DFT results

[HSE06-D3//r²SCAN+rVV10] Sn(NMe2)4 adsorbed on Si(111), with one CH3 on each top Si atom, adsorbed without dissociation, 0.87/nm² (remark: not checked against measurements): electronic adsorption energy ΔE_ads, exothermic negative = -0.55 eV
[RPBE//rev-vdW-DF2] reaction cyclo[CH(Si)CHCHCHCH]* → (Cp)* + Si* on Sc/Si-terminated ScSi(010) (axes c < a < b) (remark: not checked against measurements; the program warned about an electronic state): reaction energy with each species adsorbed separately = -1.54 eV
[G0W0 from r²SCAN + r²SCAN relaxation energies] dysprosium(III) oxide (Dy2O3) (No. 206), arsenic interstitial defect (remark: a lower state may be missing; the host's gap may be too narrow; not converged with the cell's size; not checked against measurements; 4f levels left out): transition level ε(−/3−) measured from the VBM = 4.23 eV
[HISS] indium gallium zinc oxide (InGaZnO4) (No. 10), substitutional sulfur impurity at the oxygen site, ordered-cation cell, O site, neighbours 1 Ga + 3 In, d_avg = 2.15 Å, M = 1 μB (q = +5), M = 0 μB (q = +4), metastable at q = +4 (remark: it has rearranged away from the named sites; one charge is never the lowest (negative U); an unsure charge correction; from an extrapolated curve; such barriers missed their lab check, and real ones can be far lower): classical activation energy for electron capture at charge +5, from the CC diagram = 0.25 eV
[rev-vdW-DF2] Co(PF3)3 adsorbed on Al/Co-terminated CoAl(110) (remark: some starts fell apart, so it may be short-lived): net Bader charge of the adsorbate = -1.05 e, Δφ on adsorption at 1.6 nm² per adsorbate = 0.38 eV, maximum harmonic vibrational wavenumber of the adsorbate = 848 cm⁻¹
[PBEsol with a finer k-mesh on r²SCAN+rVV10 geometries] a shorted capacitor of tetragonal (P4mm) PbTiO3 (001) between Pt(001) electrodes, 17 cation planes thick, ending in TiO2, fcc Pt strained to fit the film, abrupt single-domain model, with Nb in place of all the outermost cations at its top interface, at the bottom electrode (remark: the same calculation in r2SCAN+rVV10 missed its lab check; a band edge may be pinned at the Fermi level; includes any change in the interface's bonding): change in electron barrier height on polarisation reversal (pointing away from the electrode minus towards it) = 0.38 eV
[B2GP-PLYP-D3(BJ)//ωB97X-D3(BJ)] dissociation of an isolated CH2Cl molecule into CHCl and H⁻ upon capture of a free electron (remark: not checked against measurements; a ground state's spin is unsure): 0 K thermochemical threshold energy = 3.88 eV
[HISS + transition-state theory with a kT/h prefactor] an O vacancy near the interface of SiO2 on Si0.75Ge0.25(001) strained to Si, 0.9 Å into the Si0.75Ge0.25 from interface 1, total charge +1, reaction: Si-H-Si → Si-Si + H on a nearby anion (remark: one path at one site in one model; not checked against measurements): log₁₀ of the forward reaction rate (s⁻¹) including zero-point energy at 125 °C = -11.5, log₁₀ of the forward reaction rate (s⁻¹) including zero-point energy at 400 °C = -1.3, log10 of the ZPE-corrected reverse rate constant in s⁻¹ at 125 °C = 0.8, log10 of the ZPE-corrected reverse rate constant in s⁻¹ at 400 °C = 6.0
[B2GP-PLYP-D3(BJ)//ωB97X-D3(BJ)] the gas-phase dissociative ionization e⁻ + nHexNH2 → CH3CH2CH2CH2CH2CH2 + NH2⁺ + 2 e⁻, parent molecule: hexylamine (remark: this method's mean absolute error is over its lab check's limit): 0 K thermochemical threshold energy = 14.60 eV
[r2SCAN] ScNi2In (No. 225) (remark: not checked against measurements): open-sheet share of the Fermi surface area = 97 %, closed hole pocket share of the Fermi surface area = 3 %
[r²SCAN with HSE06 band edges] sinoite (disilicon dinitride oxide), substitutional barium impurity at the silicon site (remark: such peaks were too low in GaN): peak emission energy Eem for electron capture at charge -1 (if radiative) = 2.42 eV
[rev-vdW-DF2] I* on Cu(111) (remark: this method missed its lab check on binding energies): harmonic Gibbs free energy of adsorption at 10 Pa and 200 °C = -1.87 eV, harmonic Gibbs free energy of adsorption at 10 Pa and 300 °C = -1.67 eV, harmonic Gibbs free energy of adsorption at 10 Pa and 400 °C = -1.47 eV
[scalar-relativistic r²SCAN] isolated B⁰–Xe⁰ atom pair, lowest unrestricted SCF solution located: total spin squared ⟨S²⟩ at an interatomic distance of 1 Å = 3.76, total spin squared ⟨S²⟩ at an interatomic distance of 1.1 Å = 3.76, total spin squared ⟨S²⟩ at an interatomic distance of 1.2 Å = 3.76, total spin squared ⟨S²⟩ at an interatomic distance of 1.3 Å = 3.76, total spin squared ⟨S²⟩ at an interatomic distance of 1.4 Å = 3.76, total spin squared ⟨S²⟩ at an interatomic distance of 1.5 Å = 3.76
[ωB97X-D3(BJ)] transition state for the gas-phase reaction of HfCl4 with SiF(OH)(OSiH3)2 to give Hf(OSiF(OSiH3)2)Cl3 and HCl, singlet path; second reactant: a molecular model of a silanol beside a fluoride; surface modeled: silica (remark: another of the model's groups binds in the highest saddle, which may lie too low): r(H–Cl) for the bond being formed = 1.42 Å, Mayer bond index for the forming H-Cl bond = 0.68
[PBE0-D3(BJ)/SMD//B3LYP-D4] H3O⁺-mediated Ga–P bond hydrolysis in Ga(OH)2(H2O)–PH2 (GaP cluster model) in aqueous solution, 1 further explicit water, etchant at 1 mol/L, hydrolysis (remark: this method missed its lab check; the change with temperature is unreliable; the metal has fewer neighbors than in many solids, so may react far more easily than its film; the metal may hold too few waters; with so few waters the separated reactants lie too high, so the etchant seems too reactive; ωB97M-V's barriers on metals are below measured ones): log10(k_Eyring/s⁻¹) per bond at 80 °C with 1 mol/L etchant = 5.1, log10(k_Eyring/s⁻¹) per bond at 160 °C with 1 mol/L etchant = 6.7
[r²SCAN-D4//ωB97X-D3(BJ)] gaseous AlH2(OH2), name: aquadihydridoaluminium (remark: not checked against measurements): vertical ionization potential = 6.87 eV, IE_ad = 5.75 eV, AEA (anion consists of loosely bound fragments) = 0.77 eV, vertical detachment energy of the anion (weakly bound fragments) = 1.73 eV